Q: What does PBEsol give for a slab cut parallel to the (010) plane of Pt2B (thickness ~8 Å, Au replacing the outermost Pt atoms)?
A: The work function is 4.86 eV.

Q: What does vdW-DF-cx give for a slab cut parallel to the (110) plane of CuTiHf (~11 Å thick)?
A: The work function is 3.47 eV.

Q: What does r2SCAN give for a slab cut parallel to the (11-20) plane of Al2LaGe2 (~8 Å thick)?
A: The work function is 3.66 eV.

Task: estimate the r2SCAN result for a slab cut parallel to the (001) plane of CuPt2 (thickness ~11 Å, Pd replacing the outermost Pt atoms).
Answer: work function 5.09 eV

Q: What does r2SCAN+SOC give for the (10-11) surface of HfTa2Nb2 in R-3m (11.7 Å film)?
A: The work function is 3.68 eV.

Q: What does r2SCAN give for a slab cut parallel to the (010) plane of V2Ti3C5 (thickness ~8 Å, Zr replacing the outermost Ti atoms)?
A: The work function is 3.45 eV.

Task: estimate the LDA result for a (11-20) slab of AuYSi in P63mc (10.6 Å thick layer) (remark: doubtful).
Answer: work function 4.30 eV

Q: What does LDA give for a (11-20) slab of TiPo in P63/mmc (3.7 Å thick layer) (remark: doubtful)?
A: The work function is 3.78 eV.

Task: estimate the TASK result for a (1 1 0) slab of MoW2Nb in F-43m (6.7 Å thick layer).
Answer: work function 4.35 eV

Q: What does LDA give for a (11-20) slab of NiZrGe in P63mc (8.1 Å thick layer)?
A: The work function is 4.12 eV.

Task: estimate the LDA result for a (1 0 0) slab of Zn2IrTa in I-4m2 (10.4 Å thick layer).
Answer: work function 4.97 eV

Q: What does PBEsol give for a (1 0 0) slab of NiPdHf in I4mm (8.2 Å thick layer)?
A: The work function is 4.07 eV.

Task: estimate the r2SCAN-L result for a (1 0 0) slab of MoTiSi4 in C2/m (13.5 Å thick layer).
Answer: work function 4.50 eV

Q: What does optPBE-vdW give for the (101) surface of Ti2V2Ir in I4/mmm (11.9 Å film)?
A: The work function is 3.47 eV.

Q: What does HSE06 give for a slab cut parallel to the (100) plane of Ni7Pd5 (thickness ≈ 12 Å, indexed as {10-12} in the underlying hexagonal cell, Fe substituted for the outermost Pd) (remark: doubtful)?
A: The work function is 4.37 eV.

Q: What does optB88-vdW give for a slab cut parallel to the (110) plane of Zn2HfSc (~9 Å thick)?
A: The work function is 4.28 eV.

Q: What does LDA give for a (11-20) slab of Ga2Zn2Ca2Sr in R-3m (4.5 Å thick layer) (remark: doubtful)?
A: The work function is 2.44 eV.

Task: estimate the r2SCAN+SOC result for a (1 1 0) slab of Pd2Pt4V in C2/m (10.5 Å thick layer).
Answer: work function 5.08 eV

Q: What does vdW-DF3-opt1 give for the (10-11) surface of MoPd4 in R-3m (9.5 Å film)?
A: The work function is 5.00 eV.

Task: estimate the vdW-DF-cx result for a (1 0 0) slab of Zr2Ti3C2N3 in C2/m (13.5 Å thick layer).
Answer: work function 3.51 eV

Task: estimate the r2SCAN result for a (1 1 0) slab of Cu3CoSc4 in P4/mmm (4.5 Å thick layer) (remark: doubtful).
Answer: work function 3.49 eV

Q: What does PBEsol give for Te substituting for Cl in a sheet of MnSn2O2Cl2 (1 in 10) (remark: not the ground state; doubtful)?
A: The work function is 4.48 eV.

Q: What does HSE06 give for a (1 1 0) slab of Ir2Sc3Mg in P4/mmm (4.4 Å thick layer)?
A: The work function is 3.50 eV.

Q: What does LDA give for a (1 0 0) slab of AuPt in Cmmm (8.3 Å thick layer)?
A: The work function is 5.29 eV.

Q: What does vdW-DF-cx give for a slab cut parallel to the (100) plane of Zn2Rh2Mg (about 14 Å thick, orientation given in the ordered crystal's axes, with indium in place of the outermost zinc)?
A: The work function is 3.92 eV.

Q: What does optB88-vdW give for a (1 1 0) slab of TiSc4N5 in I4/mmm (4.4 Å thick layer)?
A: The work function is 2.44 eV.

Q: What does rVV10 give for a (0 0 1) slab of SnTaTi in I4/mmm (7.3 Å thick layer)?
A: The work function is 4.28 eV.

Q: What does PBEsol give for a (1 0 1) slab of IrMo in P4/mmm (8.9 Å thick layer)?
A: The work function is 5.08 eV.

Task: estimate the mTASK result for the (110) surface of PdCuAl2 in Fm-3m (12.7 Å film).
Answer: work function 4.48 eV

Q: What does HSE06 give for a (10-10) slab of GaAgSc in P-62m (19.2 Å thick layer)?
A: The work function is 3.90 eV.

Task: estimate the HSE06 result for Bi substituting for Te (site 2 of 3) in a sheet of Mo2STe3 (1 in 18) (remark: doubtful).
Answer: work function 5.31 eV

Q: What does PBEsol give for a (10-10) slab of PbCuY in P63mc (15.8 Å thick layer)?
A: The work function is 4.44 eV.